Simulation summary

## W4Mo2Ir3Ag3 in Pm, no. 6, ε_biax = -3% in the (001) plane
DFT-r2SCAN results
lattice constant a: 4.795 Å
lattice constant b: 4.373 Å
lattice constant c: 8.592 Å
density: 16.84 g/cm³
mean distance to the nearest neighbour: 2.693 Å
shortest distance from Ag to its first shell of neighbours: 2.702 Å